r2SCAN gives intermetallic Er2CoGa3(10-11) in P63/mmc a H2 adsorption energy ΔE_ads in the molecular state from r2SCAN of -0.23 eV. r2SCAN predicts that the (001) facet of tantalum nitride Ta4N5 in I4/m has a H2 adsorption energy ΔE_ads in the molecular state from r2SCAN of -0.22 eV.